At the HSE06+D3(BJ)//r2SCAN+rVV10 level, the clean MgO(100) surface with an adsorbed Cu_6 cluster (unreacted with the surface) (remark: the same calculation in r2SCAN+rVV10 missed its lab check; the flat form isn't level) shows an energy of the heaped or upright form less the flat-lying form of -0.43 eV.

At the PBEsol level, a 4-atom Sn cluster on α-cristobalite SiO2(101) with 4.9 single silanols per nm² (unreacted with the surface) (remark: the same calculation in r2SCAN+rVV10 missed its lab check) shows an energy of the heaped or upright form less the flat-lying form of -0.08 eV.